DFT results

compound & space group & system & method & result \\
\hline
Mg$_{3}$Te$_{2}$Se(100) slab & Cmc2$_{1}$ & - & r²SCAN+rVV10 & E$_{vac}$ − E$_{VBM}$ 6.3 eV \\
Ca$_{7}$TiN$_{6}$ & Ibam & neutral N monovacancy, N-rich chemical potentials & r2SCAN & formation energy 2.9 eV \\
SrZnGe2 & Cmcm & - & r²SCAN+rVV10 & energy relative to competing phases 43 meV per atom; cohesive energy of the solid 3.39 eV/atom \\
ilmenite-type NaNbO3 & R-3 & (0001) surface & HSE06, as a correction to r²SCAN & depth of the HSE06 conduction band minimum below the vacuum level 0.65 eV; IP (HSE06, most stable facet) 6.41 eV \\
NaCd2In6 & P42/mnm & - & r²SCAN+rVV10 & elongation of the crystal's equilibrium form 1.04; ECS flatness 1; largest {hkl} Wulff area fraction 47 %; area-averaged γ of the equilibrium crystal shape (ECS) 0.51 J/m2; 5 nm particle formation energy 0.059 eV/atom; Wulff crystal sphericity 0.95 \\
BaZn$_{2}$O$_{3}$(010) slab & Cmc2$_{1}$ & - & r2SCAN & E$_{vac}$ − E$_{VBM}$ 4.8 eV \\
Er5GeS4 & I4/m & (310) surface & r2SCAN & NH$_{3}$ adsorption energy ΔE$_{ads}$ in the molecular state from r2SCAN -0.96 eV \\
Y$_{3}$NiSi$_{3}$ & Imm2 & - & r2SCAN & formation enthalpy -0.8 eV/atom \\
Zr$_{5}$Ge$_{2}$Sb$_{2}$ & Cmce & interstitial O & r2SCAN & E$_{bind}$ (single O interstitial) 2.72 eV; relaxation volume of one O interstitial 2.1 Å^3; difference in total cell magnetic moment (with minus without one interstitial O atom) 0.00 Bohr magnetons \\
gadolinite (Y$_{2}$Be$_{2}$FeSi$_{2}$O$_{10}$) & - & neutral O monovacancy, O-rich chemical potentials & r2SCAN & formation energy 6.1 eV \\
KCdAs(001) slab & P4/nmm & - & r2SCAN & E$_{vac}$ − E$_{VBM}$ 1.9 eV \\
C$_{3}$H$_{3}$O$_{3}$N$_{7}$(011) slab & P$\bar{1}$ & - & r²SCAN+rVV10 & surface energy per unit area 0.1 J/m2 \\
BaTm$_{2}$Se$_{4}$ & Pnma & - & r²SCAN+rVV10 & calculated density 6.77 g cm⁻³; energy relative to competing phases -70 meV per atom \\
Zr$_{3}$WN$_{6}$(110) slab & Cmc2$_{1}$ & - & r2SCAN & E$_{vac}$ − E$_{VBM}$ 5.4 eV \\
Sr$_{2}$HfO$_{4}$ & P4$_{2}$/ncm & substitutional Sb on the Hf site & the study of a defect (r²SCAN, against HSE06's band edges, with one trapped carrier's self-interaction removed) & mid-gap defect formation energy in the most favourable chemical-potential limit -0.14 eV; formation energy of the defect on its preferred site (Fermi level at midgap, most favourable chemical potentials) -0.14 eV \\
CdZnGe$_{2}$As$_{4}$ & I$\bar{4}$ & - & r2SCAN & mean atomic volume 24 Å³/atom \\